First-principles data

At the GW (G₀W₀@r²SCAN) level, a sheet of SnZnTe2 [No. 186] (2 ML) shows a theoretical lowest direct bandgap of 1.478 eV.

At the r2SCAN meta-GGA level, ordered BeSn0.5Ge0.5P2(100) surface [No. 82] (10.5 Å thin film) (remark: doubtful: the cells may differ in a second way, such as a distortion that only some of them made, so their differences needn't come from the stated change) shows a theoretical lowest direct bandgap of 1.109 eV.

At the TASK level, the (110) surface of Li2CaI4 [C2/m] (8.6 Å film) shows a theoretical lowest direct bandgap of 5.537 eV.

According to GGA-PBEsol, anti-PbCl2-type Cs2S(010) surface (13.2 Å thin film) has a theoretical lowest direct bandgap of 1.673 eV.